First-principles data

| formula | system | method | average Born effective charge of Ta [e] | average Born effective charge of Zr [e] | average Born effective charge of Mg [e] | average Born effective charge of O [e] |
|---|---|---|---|---|---|---|
| (Mg, Ta) co-doped monoclinic ZrO2 (P21/c) with 6.25% Mg and 12.5% Ta on the cation sites | cell and ions relaxed to zero stress, single Zr26Ta4Mg2O64 SQS cell | r2SCAN+rVV10 | 6.19 | 5.30 | 2.42 | -2.62 |